Simulation summary

A (110) slab of SrCaAuAg (roughly 8 Å in thickness, outermost Ag sites occupied by Cu) was studied in PBEsol+D3(BJ), where its density of states within about 0.2 eV of the Fermi energy equals 0.655 states/eV per atom. Within r2SCAN, a (101) slab of Co2PtAl3 [P4/mmm, No. 123] (10.7-Å-thick slab) is found to have a density of states within about 0.2 eV of the Fermi energy of 0.446 states/eV per atom. A (10-10) slab of Sc2S [P63/mmc, No. 194] (8.9-Å-thick slab) was studied in r2SCAN, where its density of states within about 0.2 eV of the Fermi energy equals 1.084 states/eV per atom. Within r2SCAN, a (11-20) slab of AsTe2 [P-3m1, No. 164] (14.5-Å-thick slab) is found to have a density of states within about 0.2 eV of the Fermi energy of 0.529 states/eV per atom. A two-dimensional structure of NbWS2Te2 [Cm, No. 8] (2 layers thick) was studied in r²SCAN+D3(BJ)-ATM, where its density of states within about 0.2 eV of the Fermi energy equals 0.589 states/eV per atom. V3WAl2C2 [P3m1, No. 156] was studied in TM, where its density of states within about 0.2 eV of the Fermi energy equals 0.545 states/eV per atom. A (311) slab of face-centered cubic iridium (10.4-Å-thick slab) was studied in r²SCAN+SOC, where its density of states within about 0.2 eV of the Fermi energy equals 1.055 states/eV per atom. Within HSEsol, a (010) slab of Au3In2Sb [Cmcm, No. 63] (7.4-Å-thick slab) (remark: doubtful) is found to have a density of states within about 0.2 eV of the Fermi energy of 0.392 states/eV per atom. Within HISS, Sr3Mg2 [P4/mmm, No. 123] is found to have a density of states within about 0.2 eV of the Fermi energy of 0.857 states/eV per atom. A (101) slab of Sc5Si3 [I4/mcm, No. 140] (7.1-Å-thick slab) was studied in r2SCAN, where its density of states within about 0.2 eV of the Fermi energy equals 0.966 states/eV per atom. A (001) slab of Rh2Ni3 [Immm, No. 71] (6.4-Å-thick slab) was studied in r2SCAN, where its density of states within about 0.2 eV of the Fermi energy equals 1.083 states/eV per atom, its electron spin polarization in an energy window around EF equals -64.54 % and its maximum site-projected spin moment equals 1.123 μB. A (0001) slab of Ru2IrO6 (~8 Å thick ({111} of the parent cubic lattice), outermost O replaced by S) was studied in rVV10, where its density of states within about 0.2 eV of the Fermi energy equals 0.578 states/eV per atom. SrNi2In2 [C2/m, No. 12] was studied in HSE06, where its density of states within about 0.2 eV of the Fermi energy equals 0.456 states/eV per atom. Within WC, a (10-10) slab of RuIr [P-3m1, No. 164] (9.4-Å-thick slab) is found to have a density of states within about 0.2 eV of the Fermi energy of 1.361 states/eV per atom. A (100) slab of TiMnSb [P4/nmm, No. 129] (4.1-Å-thick slab) was studied in PBEsol, where its density of states within about 0.2 eV of the Fermi energy equals 1.131 states/eV per atom. TiZrTaSe6 [R3, No. 146] was studied in r²SCAN+rVV10, where its density of states within about 0.2 eV of the Fermi energy equals 0.414 states/eV per atom.